Computed values

Y2Pt9Sb (yttrium platinum antimonide) in P4/mmm, tetragonal by DFT-r2SCAN => electronic density of states at the Fermi level N(EF) 0.45 per eV per atom
Ba-Ca-Cd-Bi compound BaCaCdBi2 in Cmc21, orthorhombic by r2SCAN+rVV10 shifted to the HSE06 gap => calculated optical absorption onset relative to Eg 0.20 eV, threshold energy for direct absorption of 10 per micrometer 1.72 eV, direct absorption coefficient at 589 nm 25 per μm, ideal solar conversion efficiency of a 0.5 micron thick PV cell without phonon-assisted absorption 14.0 %
Y3Ru2Ge4 (yttrium ruthenium germanide) in C2/m, monoclinic by DFT-r2SCAN => electronic density of states at the Fermi level N(EF) 0.46 per eV per atom
Zr4Nb2C3As3 in C2/c, monoclinic by DFT-r2SCAN => mean atoms-in-molecules (AIM) basin volume for Zr 12.7 Å³, mean atoms-in-molecules (AIM) basin volume for Nb 13.3 Å³, mean atoms-in-molecules (AIM) basin volume for C 14.3 Å³, mean atoms-in-molecules (AIM) basin volume for As 22.7 Å³